Compound; Symmetry; Method; Calculated bandgap [eV]
Ga4MnO8; C2/m, no. 12; HSE06; 3.30